{"formula": "La6As2P3Se", "sg": "P-1", "case": "neutral H interstitial, 36-atom cell, from the pure elements", "xc": "r2SCAN+rVV10+SOC", "remark": "doubtful: it includes the strain energy of another functional's geometry", "ΔEf [eV]": 0.16}
{"formula": "Nb5GaSn2", "sg": "C2/c", "case": "(010) surface plane, 10.6 Å slab", "xc": "HSE06 hybrid DFT", "work function φ [eV]": 4.28}
{"formula": "Hf2Ti4In2C", "sg": "I4/mmm", "xc": "DFT (PBEsol)", "ΔHf [eV atom⁻¹]": -0.37}
{"formula": "Ti2CuH2", "sg": "I4/mmm", "case": "(100) surface plane, 9.3 Å slab", "xc": "OFR2", "work function φ [eV]": 3.80}